formula & space group & functional & electronic density of states near the Fermi level (within about 0.4 eV) [states/eV per atom] & spin polarisation near the Fermi level [%] & max. atomic spin moment m_s [μB] \\
\hline
In2NbVO6 & R-3 & revTPSS & 0.437 & 26.86 & 1.582 \\